| Crystal | Space group | Theory | Shear modulus of elasticity [GPa] | Young's modulus E [GPa] | ν | Density ρ [g/cm³] | Incompressibility K [GPa] | AU |
|---|---|---|---|---|---|---|---|---|
| Zr10NiSnSb4 | I422 | r²SCAN | 57.1 | 148 | 0.29 | 7.59 | 117 | 0.49 |
| Ca3La2Ru2 | C2/m | r²SCAN | 16.2 | 41.2 | 0.28 | 4.73 | 29.4 | 0.41 |